Computed values

A surface Si atom (bonded to H and 2 Si, and to Cl of the adsorbate; 0.1 Å above the adsorbate-free surface's top heavy atom) beside reacted PCl3 (split into Cl2P (on Si) and Cl (on Si)) on Si(100)-(2×1), with one H on each dimer atom (coverage 0.85 per nm²) was studied in r²SCAN+rVV10 (remark: other products may be lower), where its r(Si-H) equals 1.49 Å, its length of the Si–Si bond equals 2.34 Å and its Si(surface)-Cl(adsorbate) bond distance equals 2.07 Å.